Computed values

hexagonal ZrMoN₂ in P6̄m2 was studied in PBEsol, where its cell parameter a equals 2.977 angstrom, its unit cell dimension c equals 5.574 angstrom, its theoretical density equals 8.351 g cm⁻³, its mean NN distance equals 2.177 angstrom and its shortest interatomic contact equals 2.140 angstrom.

Neutral V(Ta) in rhombohedral silver tantalate in R3̄c (periodic cell with 40 atoms) was studied in PBEsol, where its calculated max. energy gap near EF equals 1.389 eV and its calculated electronic gap between occupied and empty levels equals 0.043 eV.

Within LDA, a (001)-oriented slab of wolfram (thickness ≈ 14 Å, Nb substituted for the outermost W) is found to have a calculated Eg of 0.0 eV.

The (100) face of tetragonal In₃Al₂P₅ in I4̄m2 (t_film = 4.0 Å) was studied in PBEsol, where its γ_surf equals 0.7 J/m^2.